We ran PBEsol on r2SCAN geometries on solute Mn atoms in B2Zr (P6/mmm) (rich limits set by the pure elements or spontaneous vacancies, ignoring other compounds) (remark: not checked against measurements; may not be converged with the cell's size; this route is in doubt) and found that its activation energy for interstitial diffusion at equilibrium under Zr-rich conditions, referenced to the most stable site is 5.76 eV and its activation energy for interstitial diffusion at equilibrium under B-rich conditions, referenced to the most stable site is 8.63 eV.
We ran RPBE on r2SCAN geometries on solute Fe atoms in CZr (Fm-3m) (rich limits set by the pure elements or spontaneous vacancies, ignoring other compounds) (remark: not checked against measurements) and found that its activation energy for interstitial diffusion at equilibrium under Zr-rich conditions, referenced to the most stable site is 2.37 eV and its activation energy for interstitial diffusion at equilibrium under C-rich conditions, referenced to the most stable site is 3.25 eV.
When solute Hf atoms in NW (Pm-3m) (rich limits set by the pure elements or spontaneous vacancies, ignoring other compounds) is calculated with r2SCAN meta-GGA (remark: not checked against measurements; this route is in doubt), the activation energy for interstitial diffusion at equilibrium under W-rich conditions, referenced to the most stable site is 6.30 eV and the activation energy for interstitial diffusion at equilibrium under N-rich conditions, referenced to the most stable site is 7.09 eV.
We ran optB86b-vdW on r2SCAN geometries on dissolved Au in MoN (Pnma) (rich limits set by the pure elements or spontaneous vacancies, ignoring other compounds) (remark: not checked against measurements; the perfect host can distort, which makes this less sure; this route is in doubt) and found that its activation energy for interstitial diffusion at equilibrium under Mo-rich conditions, referenced to the most stable site is 7.45 eV and its activation energy for interstitial diffusion at equilibrium under N-rich conditions, referenced to the most stable site is 8.53 eV.
When dissolved Fe in RhSi (Pnma) (rich limits set by the pure elements or spontaneous vacancies, ignoring other compounds) is calculated with optB86b-vdW on r2SCAN geometries (remark: not checked against measurements), the activation energy for interstitial diffusion at equilibrium under Rh-rich conditions, referenced to the most stable site is 2.42 eV and the activation energy for interstitial diffusion at equilibrium under Si-rich conditions, referenced to the most stable site is 3.99 eV.
When solute Be atoms in CMo2 (Pbcn) (rich limits set by the pure elements or spontaneous vacancies, ignoring other compounds) is calculated with PBEsol on r2SCAN geometries (remark: not checked against measurements), the activation energy for interstitial diffusion at equilibrium under Mo-rich conditions, referenced to the most stable site is 2.38 eV and the activation energy for interstitial diffusion at equilibrium under C-rich conditions, referenced to the most stable site is 2.68 eV.
When solute Ag atoms in Ni2Si (Pnma) (rich limits set by the pure elements or spontaneous vacancies, ignoring other compounds) is calculated with r2SCAN meta-GGA (remark: not checked against measurements; the whole cell distorts, so it may depend on the cell's size; this route is in doubt), the activation energy for interstitial diffusion at equilibrium under Ni-rich conditions, referenced to the most stable site is 5.32 eV and the activation energy for interstitial diffusion at equilibrium under Si-rich conditions, referenced to the most stable site is 5.02 eV.
When dissolved Co in ZrSi2 (Cmcm) (rich limits set by the pure elements or spontaneous vacancies, ignoring other compounds) is calculated with r2SCAN meta-GGA (remark: not checked against measurements), the activation energy for interstitial diffusion at equilibrium under Zr-rich conditions, referenced to the most stable site is 3.78 eV and the activation energy for interstitial diffusion at equilibrium under Si-rich conditions, referenced to the most stable site is 3.78 eV.
When solute Cr atoms in CNb (Fm-3m) (rich limits set by the pure elements or spontaneous vacancies, ignoring other compounds) is calculated with r2SCAN meta-GGA (remark: not checked against measurements; this route is in doubt), the activation energy for interstitial diffusion at equilibrium under Nb-rich conditions, referenced to the most stable site is 6.96 eV and the activation energy for interstitial diffusion at equilibrium under C-rich conditions, referenced to the most stable site is 7.02 eV.
When solute In atoms in N5Ta4 (I4/m) (rich limits set by the pure elements or spontaneous vacancies, ignoring other compounds) is calculated with RPBE on r2SCAN geometries (remark: not checked against measurements; this route is in doubt), the activation energy for interstitial diffusion at equilibrium under Ta-rich conditions, referenced to the most stable site is 4.91 eV and the activation energy for interstitial diffusion at equilibrium under N-rich conditions, referenced to the most stable site is 6.35 eV.